{"formula": "gas-phase reaction GeEt4 + HF → GeEt3F + C2H6", "xc": "transition-state theory on PBE0-D3(BJ)", "remark": "not checked against measurements; the barrier from the reactants' complex may be much higher", "log10 of the rate per molecule in s⁻¹ under 100 Pa of the co-reactant (200 °C)": -12.1, "log10 of the rate per molecule in s⁻¹ under 100 Pa of the co-reactant (300 °C)": -9.4, "log10 of the rate per molecule in s⁻¹ under 100 Pa of the co-reactant (400 °C)": -7.5}
{"formula": "gas-phase ligand exchange Ir(acac)(cod) + Si2H6 → IrH(cod) + CH3C(O)CHC(CH3)OSiH2SiH3", "case": "acac: acetylacetonate, cod: 1,5-cyclooctadiene", "xc": "ωB97M-V//ωB97X-D3(BJ)", "remark": "not checked against measurements", "reaction enthalpy at 298 K [kJ/mol]": 159.5, "Gibbs energy of reaction at 100 °C and 1 bar [kJ/mol]": 143.5, "Gibbs energy of reaction at 200 °C and 1 bar [kJ/mol]": 139.0, "Gibbs energy of reaction at 300 °C and 1 bar [kJ/mol]": 134.5, "Gibbs energy of reaction at 400 °C and 1 bar [kJ/mol]": 130.0}
{"formula": "cyclo[C(CHCH3)CHCHCHCH] adsorbed on Ni-terminated δ-Ni2Si(100) (axes b < a < c)", "xc": "optB88-vdW//rev-vdW-DF2", "remark": "the same calculation in rev-vdW-DF2 missed its lab check on binding energies", "harmonic free energy of adsorption at 10 Pa (200 °C) [eV]": -1.16, "harmonic free energy of adsorption at 10 Pa (300 °C) [eV]": -0.86, "harmonic free energy of adsorption at 10 Pa (400 °C) [eV]": -0.57}
{"formula": "F⁻ attack on a SiH(SiH3)2-GeH3 cluster representing SiGe with Si–Ge bond rupture in aqueous medium", "case": "3 extra explicit H2O, [etchant] = 1 M, associative pathway", "xc": "LC-ωPBE-D3(BJ)/SMD//B3LYP-D4", "remark": "this method missed its lab check; no saddle was found, so a constrained structure stands in for it", "Gibbs energy of the second transition state relative to the separated reactants (Si-Ge breaks, 25 °C) [kJ/mol]": 120.8}
{"formula": "pristine β-Si3N4(0001)", "case": "etch step SF4(g) → 3 F (each on 1 Si) + SF (on 1 N), with the surface's Si-N parted (SF4 breaking its S-F bond), 1.50 nm² slab model", "xc": "r²SCAN+rVV10", "remark": "the surface is metastable, as it has a lower form", "highest occupied level of the slab (before the step, relative to vacuum) [eV]": -6.21, "lowest unoccupied level of the slab (before the step, relative to vacuum) [eV]": -3.34, "change in the cell's outward dipole (with the products adsorbed, from the surface before the step) [e Å]": 0.03}
{"formula": "W(110) slab, initially bare, with Cl surface coverage of 3.5 atoms per square nanometre", "case": "A = 0.85 nm² per surface cell", "xc": "r²SCAN+rVV10", "remark": "from a provisional projection", "mean ICOHP of the intact back bonds to W before the modification (surface W bonded to 1 Cl of the added atoms) [eV]": -2.60, "mean ICOHP of the intact back bonds to W after the modification (surface W bonded to 1 Cl of the added atoms) [eV]": -2.49}
{"formula": "Hf-alloyed BaTiO3 perovskite with 1 Hf on the Ti sublattice per 8 formula units", "case": "relaxed to zero stress, R3m symmetry", "xc": "r²SCAN+rVV10", "remark": "not checked against measurements", "share of O in the valence band edge": 0.99, "share of Ti in the conduction band edge": 0.87, "share of O in the conduction band edge": 0.10}
{"formula": "the gas-phase dissociative ionization e⁻ + BHBr → BH⁺ + Br + 2 e⁻", "xc": "ωB97M-V//ωB97X-D3(BJ)", "remark": "not checked against measurements", "thermochemical threshold energy at 0 K [eV]": 13.26}